[harmonic transition-state theory on optB88-vdW//rev-vdW-DF2] the reaction RuO(tmm)* → Ru(tmm)* + O* on Ru(10-11), tmm: trimethylenemethane (remark: the same calculation in rev-vdW-DF2 missed its lab check on barriers): log10(kf/s⁻¹) at 200 °C = 7.0, log10(kf/s⁻¹) at 300 °C = 8.0, log10(kf/s⁻¹) at 400 °C = 8.7, log10 of the reverse rate constant in s⁻¹ at 300 °C, per site at unit coverages = 6.9